Compound & Space group & Case & Functional & Formation enthalpy [eV] \\
\hline
tetragonal FePd$_9$Sn$_2$ & P4/mmm & neutral palladium on the tin site, 24-atom supercell, elemental reference states & DFT (PBEsol) & 1.98 \\